Simulation summary

Ni5W2O12 [R-3]
functional: r2SCAN+U
ρ_calc: 7.19 g/cm3
signed distance to the hull of all other phases (positive above): 70 meV atom⁻¹
electronic density of states at the Fermi level N(E_F): 0.16 per eV per atom

lithium iron scandium sulfide LiFeScS3 [C2/m]
functional: r2SCAN+rVV10
volume: 16.7 Å³/atom